Task: estimate the r2SCAN meta-GGA result for CoPd5Si2 [Pmc21].
Answer: largest atomic moment 1.80 μB, magnetisation 0.00 T, size of the spin polarisation at Fermi level 0.00 % and lead of parallel spins over the best other order -13 meV per magnetic atom

Task: estimate the r2SCAN meta-GGA result for YFeAl [Imma].
Answer: density 5.09 g/cm³, energy above competing phases 50 meV/atom, cohesive energy 4.40 eV/atom and states at Fermi level 0.55 per eV per atom

Q: What does r2SCAN meta-GGA give for LiPbNdIrO6 [Pc] (remark: 4f moments left out)?
A: The largest atomic moment is 0.95 μB, the magnetisation is 0.00 T and the lead of parallel spins over the best other order is -97 meV per magnetic atom.

Q: What does r2SCAN meta-GGA give for Mg2Sc2O5 [P-1]?
A: The calculated least direct gap is 4.47 eV.

Task: estimate the r2SCAN+U result for Y8Ti5Tc3O28 [R-3m].
Answer: largest atomic moment 1.72 μB, magnetisation 0.00 T and lead of parallel spins over the best other order -24 meV per magnetic atom

Task: estimate the PBEsol with the coupling to phonons result for Ti3Nb2Mn6Al [P-3m1].
Answer: Sommerfeld coefficient γ 44.28 mJ/(mol K²)

Q: What does r2SCAN meta-GGA give for Cu7O3 [Cmce]?
A: The calculated band gap is 0.50 eV.

Task: estimate the r2SCAN meta-GGA result for lithium niobate-type MgGeO3.
Answer: electronic permittivity by r2SCAN 3.72

Q: What does r2SCAN+U give for CaBiFeO4 [P212121]?
A: The density is 6.55 g/cm³ and the energy above competing phases is 45 meV/atom.

Task: estimate the r2SCAN+rVV10 result for MgCdS2 [Cmmm].
Answer: net magnetic moment 0.00 μB per atom

Task: estimate the r2SCAN meta-GGA result for Mn2Al3 [P4132].
Answer: shear modulus 62 GPa and Young's modulus 149 GPa

Q: What does a learned potential, in random cells that it relaxed and DFT didn't give for Mg4VO5 [R-3m] (pair: Mg V)?
A: The ordering energy by a learned potential, in cells that it relaxed and DFT didn't is 3 meV per atom.

Q: What does r2SCAN+rVV10 give for Nb2Ni3P4 [P-3m1]?
A: The net magnetic moment is 0.00 μB per atom.

Q: What does r2SCAN meta-GGA give for Sc2ZrO5 [P63/mmc]?
A: The density is 4.82 g/cm³, the energy above competing phases is 191 meV/atom and the cohesive energy is 7.12 eV/atom.

Q: What does r2SCAN meta-GGA give for the (101) surface of CaSc2O4 [Pnma]?
A: The surface energy is 1.50 J/m².

Task: estimate the r2SCAN+rVV10 result for the (100) surface of β-TeO2 [Pbca].
Answer: surface energy 0.23 J/m²

Q: What does r2SCAN meta-GGA give for RhRu2O6 [Pbcn]?
A: The net magnetic moment is 0.00 μB per atom.

Task: estimate the r2SCAN meta-GGA result for Cu3GaO6 [C2/m].
Answer: largest atomic moment 0.99 μB, magnetisation 0.00 T and lead of parallel spins over the best other order -19 meV per magnetic atom

Task: estimate the r2SCAN+rVV10 result for LaAlSiS5 [Fmmm].
Answer: formation energy -1.40 eV per atom

Q: What does r2SCAN+rVV10 give for PtSi2P4 [P-3m1]?
A: The calculated least direct gap is 1.31 eV.

Q: What does r2SCAN, from the elastic constants give for BeB9O13(OH)3 [P1]?
A: The longitudinal sound speed of a polycrystal is 10.61 km/s, the shear sound speed of a polycrystal is 6.84 km/s and the Debye temperature from the elastic constants is 1161 K.

Q: What does HSE06 hybrid DFT give for AuCrS2 [P63/mmc]?
A: The calculated band gap is 1.89 eV.

Task: estimate the r2SCAN meta-GGA result for Ta6Pt [R-3m].
Answer: volume 17.4 Å³ per atom

Task: estimate the r2SCAN meta-GGA result for NiIn4C2 [P-3].
Answer: density 6.71 g/cm³, energy above competing phases 33 meV/atom, cohesive energy 4.26 eV/atom and states at Fermi level 0.27 per eV per atom